Simulation summary

- Th6NiCl15 (space group No. 229): r2SCAN+rVV10 D(EF) 0.20 per eV per atom
- LiTaO2 (space group P63/mmc): HSE06 hybrid DFT theoretical energy band gap 2.71 eV